With GGA-PBEsol, we obtain for a sheet of In3GaS4 (remark: doubtful: the cell and its end members may not have kept one structure) an enthalpy of mixing from the two-dimensional end members InS and GaS of the same structure type of 12.84 meV/atom.

With GGA-PBEsol, we obtain for a sheet of In2GaS3 (remark: doubtful: the cell and its end members may not have kept one structure) an enthalpy of mixing from the two-dimensional end members InS and GaS of the same structure type of 6.031 meV/atom.